Calculated properties

- La2Sc2Bi2P in I4/mmm: GGA-PBEsol density of states within about 0.2 eV of the Fermi level 0.903 states/eV per atom, shear modulus (Hill average) 33.55 GPa, Young's modulus (Hill average) 85.58 GPa, elastic constant C11 150.0 GPa, elastic constant C12 24.71 GPa, elastic constant C13 18.92 GPa
- Y3Sb2S (11-20) surface in P-3m1, 12.5 Å thick layer: DFT-LDA density of states within about 0.2 eV of the Fermi level 0.391 states/eV per atom
- WPt3Ni, (010) thin film, film thickness ~14 Å, plane indexed on the ordered lattice, Ir replacing the outermost Pt atoms: GGA-PBEsol density of states within about 0.2 eV of the Fermi level 0.962 states/eV per atom
- Y2BiTe (11-20) surface in R-3m, 6.6 Å thick layer: HSE density of states within about 0.2 eV of the Fermi level 0.294 states/eV per atom